| compound | case | theory | remark | e31 piezoelectric coefficient [C/m²] | e15 piezoelectric coefficient [C/m²] | e31,f [C/m²] |
|---|---|---|---|---|---|---|
| wurtzite GaN with 16.7% B on the cation sublattice | single-domain (0001) epitaxial film, -1% biaxial strain, alloy modeled by one Ga40B8N48 SQS | r2SCAN | not checked against measurements | -0.47 | -0.26 | -0.46 |